binding of the HO2⁻ anion to [Y(HO2)(H2O)6]²⁺ yielding [Y(HO2)2(H2O)5]⁺ + H2O in water, ligand, in any protonation state: peroxide
functional: ωB97M-V/SMD//B3LYP-D4 with 12 explicit outer waters
remark: this method missed its lab check; the method's mean absolute error on like measurements is 1.8 log units
log10 of the binding constant at 25 °C: 4.4
standard Gibbs energy of reaction at 25 °C: -25.3 kJ/mol